Calculated properties

Formula  Symmetry  System  Method  Remark  Result
Y<sub>3</sub>Mg<sub>5</sub>  Cmmm, no. 65  substitutional Zn impurity at the Mg site (site 3 of 3), 1/20 substitution  SG4  doubtful: it includes the strain energy of another functional's geometry  substitution energy E<sub>sub</sub> -0.35 eV
Zr3NiCu2Al3  P-62m  (10-10) surface, 5.6 Å film  r2SCAN  -  electronic DOS in a window of about ±0.2 eV centered on the Fermi energy 0.941 states/eV per atom
Rh<sub>5</sub>Ge<sub>7</sub>  I4mm, no. 107  -  SOGGA  -  electronic DOS in a window of about ±0.4 eV centered on the Fermi energy 0.418 states/eV per atom
(1 0 1) Zn<sub>4</sub>Ir<sub>2</sub>Ca surface  I4/mmm, no. 139  8.2 Å thick film  HSEsol  -  calculated band gap 0.00 eV
CuAg<sub>3</sub>F<sub>8</sub>  R-3m, no. 166  neutral Ag interstitial, 24-atom host supercell  WC  doubtful: the run may have ended in a false, metastable or unconverged electronic or spin state  net spin magnetic moment per cell 0.005 μB; maximum site-projected spin moment 0.003 μB
(1 1 0) L21 InAu<sub>2</sub>Th surface  -  5.0 Å thick film  r2SCAN  -  work function φ 3.79 eV
RbSiH3  P21/m  (100) surface, 13.8 Å film  PBEsol  -  ionization potential 4.51 eV
Ti3Fe2Ga  P4/mmm  (110) surface, 4.1 Å film  optB88-vdW  -  calculated band gap 0.00 eV
MnRhCoZn  F-43m  (110) surface, 4.1 Å film  r2SCAN  -  calculated band gap 0.00 eV
AlGa<sub>3</sub>In<sub>2</sub>As<sub>6</sub>  P-4m2, no. 115  substitutional Sn impurity at the Ga site (site 2 of 2), 1/6 substitution  HSE06  doubtful: it includes the strain energy of another functional's geometry  substitution energy E<sub>sub</sub> 1.56 eV
Sr4Ag  I4/m  -  r2SCAN-L  -  calculated band gap 0.00 eV
Co3Ga3Ge  R-3m  -  r2SCAN+rVV10  -  electronic DOS in a window of about ±0.4 eV centered on the Fermi energy 0.395 states/eV per atom; DOS spin polarization near E<sub>F</sub> 11.43 %; maximum site-projected spin moment 0.584 μB
Al<sub>2</sub>Ni<sub>8</sub>RhNb  P4/mmm, no. 123  substitutional Pt impurity at the Rh site, 1/4 substitution  r2SCAN+rVV10  -  electronic DOS in a window of about ±0.4 eV centered on the Fermi energy 0.795 states/eV per atom
Au<sub>2</sub>MgBa  -  (11-20) thin film, ~14 Å thick, indexed on the ordered crystal's axes, outermost Au replaced by Pd  HSE12  -  calculated band gap 0.00 eV
Hg<sub>11</sub>InCa<sub>20</sub>  Cmm2, no. 35  -  PBEsol  -  electronic DOS in a window of about ±0.4 eV centered on the Fermi energy 0.904 states/eV per atom
(0 1 0) Nb<sub>2</sub>ZrC<sub>3</sub> surface  Immm, no. 71  4.5 Å thick film  HSE06  -  calculated band gap 0.00 eV
GaCuZr<sub>4</sub>  I422, no. 97  neutral Ga on the Zr site, relative to the pure elements, supercell of 24 atoms  r2SCAN  -  defect formation enthalpy ΔH<sub>f</sub> 0.26 eV
(10-10) Al<sub>3</sub>NiPt<sub>2</sub>Hf<sub>3</sub> surface  P-62m, no. 189  6.1 Å thick film  optPBE-vdW  doubtful  electronic DOS in a window of about ±0.2 eV centered on the Fermi energy 0.875 states/eV per atom
CuCo  R-3m, no. 166  -  EAM (force field)  -  shear modulus (VRH average) 56.54 GPa; polycrystalline Young's modulus (Hill) 150.3 GPa; elastic stiffness c11 252.8 GPa; elastic stiffness c12 110.8 GPa; elastic stiffness c13 85.69 GPa; elastic stiffness c33 254.0 GPa
β-molybdenum digermanide  I4/mmm, no. 139  -  LDA  -  electronic DOS in a window of about ±0.4 eV centered on the Fermi energy 0.267 states/eV per atom
MoZr<sub>2</sub>Hf<sub>2</sub>C<sub>5</sub>  R3m, no. 160  neutral Hf on the Zr site (site 1 of 2), 30-atom host supercell  r2SCAN+SOC  doubtful: the cells may differ in a second way, such as a distortion that only some of them made, so their differences needn't come from the stated change  electronic DOS in a window of about ±0.4 eV centered on the Fermi energy 0.191 states/eV per atom
(10-10) Co<sub>2</sub>Mo surface  P6<sub>3</sub>/mmc, no. 194  12.0 Å thick film  HSE06  -  net magnetization 1.36 μB per atom
Ga<sub>3</sub>InZn<sub>4</sub>La<sub>2</sub>  P-4m2, no. 115  neutral Zn monovacancy (site 1 of 3), relative to the pure elements, supercell of 30 atoms  BEEF-vdW  doubtful: it includes the strain energy of another functional's geometry  defect formation enthalpy ΔH<sub>f</sub> 1.20 eV
Zn<sub>2</sub>Hg<sub>3</sub>Se<sub>2</sub>Te<sub>3</sub>  Cm, no. 8  -  Stillinger-Weber (force field)  -  volume per atom 28.9 A^3/atom
(1 1 0) Sn<sub>2</sub>Pd<sub>2</sub>La surface  C2/m, no. 12  13.0 Å thick film  r2SCAN  -  average nearest-neighbor distance ⟨d<sub>NN</sub>⟩ 2.732 angstrom; film thickness t from the outermost nuclear positions 12.04 angstrom; min. internuclear distance 2.636 angstrom
Pt<sub>2</sub>WMo  C2/m, no. 12  -  r2SCAN  -  formation energy per atom -0.30 eV per atom
SnGeSe<sub>4</sub>  Pc, no. 7  neutral Ge interstitial, 36-atom host supercell  DD-r2SCANH  -  calculated widest band gap in the vicinity of the Fermi level 2.215 eV; calculated E<sub>LUMO</sub> − E<sub>HOMO</sub> 2.215 eV
(1 0 0) PtRh<sub>2</sub> surface  Pnma, no. 62  8.1 Å thick film  r2SCAN  -  average nearest-neighbor distance ⟨d<sub>NN</sub>⟩ 2.605 angstrom; film thickness t from the outermost nuclear positions 6.558 angstrom; min. internuclear distance 2.561 angstrom
PdSmKO<sub>3</sub>  C2/m, no. 12  -  PBEsol  -  min. internuclear distance 1.959 angstrom
Cd<sub>2</sub>MgTe<sub>3</sub>  P3m1, no. 156  substitutional Sb impurity at the Te site (site 5 of 6), 1/18 substitution  MS1  doubtful: the moment doesn't fit the electron count, so bands are partly filled on this k-mesh  calculated widest band gap in the vicinity of the Fermi level 1.193 eV; calculated E<sub>LUMO</sub> − E<sub>HOMO</sub> 0.000 eV
alpha-arsenic telluride  -  substitutional Cd impurity at the As site (6-fold site), 1/12 substitution  MACE-MPA-0+D3(BJ) (machine-learned potential)  doubtful: it relaxed to a cell whose proportions differ from the given one's by over 8%  substitution energy E<sub>sub</sub> -0.31 eV
NiZn<sub>4</sub>P<sub>7</sub>  P1, no. 1  close dopant pair  r2SCAN  -  shortest Ni–Ni distance 2.863 angstrom